Q: What does r²SCAN+rVV10//rev-vdW-DF2 give for the surface step Al(CH3)2Cl2* → Al(CH3)Cl2* + CH3* on Al-terminated ZrAl3(110) with the D0₂₃ structure (remark: the same calculation in rev-vdW-DF2 missed its lab check; the saddle is mainly another motion than the bond's breaking; further bonds break past the saddle)?
A: The forward barrier Ea,fwd, referenced to the adsorbed reactant is 0.55 eV.

Q: What does r²SCAN+rVV10//rev-vdW-DF2 give for the reaction SiHCl3* → SiHCl2* + Cl* on Si-terminated CoSi2(111) precovered with 3.4 acac per nm² (1.49 nm² cell, acac: acetylacetonate) (remark: the same calculation in rev-vdW-DF2 missed its lab check on clean surfaces' barriers; the layer rearranges into a lower form than its reference; the layer has a lower arrangement that the search missed; the barrier may be too high, as the path starts above the reactants' lowest state; counts from the reactant's rearranged layer; the top may be too high, as its layer is in a higher form than the reactant's; the barrier may be too low, as DFT didn't follow the whole path)?
A: The forward barrier Ea,fwd, referenced to the adsorbed reactant is 2.18 eV.